DFT results

Calculations on an O atom (bonded to 1 In and 3 Zn; 3.38 Å from the defect) at interstitial H (charge +1; as a hydroxyl; nearest metals In at 2.6 Å, In at 2.7 Å, Zn at 3.0 Å, Zn at 3.6 Å and Zn at 3.8 Å) in low-density a-InGaZnO4 (ρ = 4.75 g/cm³) with r2SCAN (remark: such values missed their lab check; a learned potential made the glass) yield a C_Q (e²qQ/h) of ¹⁷O of -3.39 MHz and an asymmetry η_Q of the quadrupole coupling tensor of 0.86.